Computed values

neutral P atom interacting with a neutral Tc atom in vacuum, b = 0 trajectory on the lowest electronic state found, as a function of relative translational energy by scalar-relativistic r2SCAN (remark: not checked against measurements; r2SCAN's free Tc atom has a configuration that isn't the lowest in CCSD(T)) -> distance of closest approach (at 1 eV) 1.641 Å, distance of closest approach (at 3 eV) 1.579 Å, distance of closest approach (at 10 eV) 1.443 Å, distance of closest approach (at 30 eV) 1.253 Å, distance of closest approach (at 100 eV) 1.006 Å
aqueous [Cd(CH2N5)(H2O)5]⁺, distorted octahedral, singlet, ligand bound by 1 ring N; ligand, in any protonation state: 5-aminotetrazolate by ωB97M-V/SMD//B3LYP-D4 with no outer waters -> HOMO energy -9.126 eV, LUMO energy (may be a diffuse state) 0.364 eV, continuum solvation energy -447.4 kJ/mol, dipole moment (about the center of mass) 23.91 D
Al(CH$_{2}$CHCH$_{2}$)(CH$_{3}$) adsorbed on RhAl(110) exposing both Al and Rh atoms by rev-vdW-DF2 -> net Bader charge on the adsorbate 0.37 e, work function change on adsorption (one adsorbate per 1.01 nm²) -0.55 eV, highest harmonic wavenumber of the adsorbate 3079 cm-1
yttrium-doped zinc blende GaN, 16.7 at.% on the cation sublattice, no applied stress, one SQS realization with cell contents Ga$_{40}$Y$_{8}$N$_{48}$ by r2SCAN (remark: not checked against measurements) -> lattice constant a 4.623 Å